DFT results

Crystal & Symmetry & Functional & Result \\
\hline
RbHgF & P4/nmm & PET-MAD-S 1.6 (machine-learned potential) & Voigt–Reuss–Hill shear modulus 7.79 GPa; Hill-averaged Young's modulus 20.76 GPa; single-crystal elastic constant C11 37.88 GPa; single-crystal elastic constant C12 23.87 GPa; single-crystal elastic constant C13 12.91 GPa; single-crystal elastic constant C33 22.69 GPa \\
TaMo4W & Amm2 & EAM (force field) & Voigt–Reuss–Hill shear modulus 116.7 GPa; Hill-averaged Young's modulus 305.4 GPa; maximum zone-centre phonon frequency ω_max of the modelled cell 253.4 cm-1; Ta5W–Mo5W mixing energy (Cmmm endmembers as reference) -39.43 meV atom⁻¹; Poisson's ratio ν_H in the Hill approximation 0.309; polycrystalline longitudinal sound velocity 5.717 km/s \\
Hf2BC & Amm2 & PET-MAD-S 1.6 (machine-learned potential) & Voigt–Reuss–Hill shear modulus 146.9 GPa; Hill-averaged Young's modulus 356.3 GPa; Poisson's ratio ν_H in the Hill approximation 0.213; polycrystalline longitudinal sound velocity 5.529 km/s; transverse sound velocity v_t of the polycrystalline aggregate 3.340 km/s; θ_D^el 480.5 K \\
LiCuIn2Te2Se2 & Fmm2 & PBEsol & Voigt–Reuss–Hill shear modulus 16.49 GPa; Hill-averaged Young's modulus 43.63 GPa; maximum zone-centre phonon frequency ω_max of the modelled cell 356.4 cm-1; LiCuIn2Te4–LiCuIn2Se4 mixing energy (I-42m endmembers as reference) 13.64 meV atom⁻¹; Poisson's ratio ν_H in the Hill approximation 0.323; polycrystalline longitudinal sound velocity 3.431 km/s \\